Simulation summary

r²SCAN run on Ni4InSb (C2/m) finished: avg. NN distance at the In site (12 neighbors) = 2.729 angstrom